Calculated properties

crystal  symmetry  system  functional  DOS within ~0.4 eV of EF [states/eV per atom]
tetragonal In2Pd5Sc  I4/mmm, tetragonal  neutral Sc monovacancy, supercell of 32 atoms  GGA-PBEsol  0.424
TaSnS3Se  P3m1  -  optB88-vdW  0.307
rhombohedral Ti4SrO8  R-3m, rhombohedral  Ti-site Hf (site 1 of 2), 1-in-8 replacement  rev-vdW-DF2  0.635
tetragonal AlNi2Ti2  P4/mbm, tetragonal  -  HSE12s  0.462